DFT results

1. Ti3CN2 in P4/nmm: BEEF-vdW density of states within about 0.4 eV of the Fermi level 0.361 states/eV per atom
2. Pt4PdS8 in R-3m, neutral Pd interstitial, 26-atom cell: r2SCAN meta-GGA density of states within about 0.4 eV of the Fermi level 0.329 states/eV per atom
3. YIrSi in Pnma, Hf_Y, with 25% hafnium: vdW-DF-cx density of states within about 0.4 eV of the Fermi level 0.433 states/eV per atom
4. Cu2Ru10Ir15Co9 in P31m, dopants close together: r2SCAN+rVV10 density of states within about 0.4 eV of the Fermi level 0.934 states/eV per atom, spin polarisation near the Fermi level -2.25 %, net spin moment of the cell 19.37 μB, largest spin moment on one atom 1.990 μB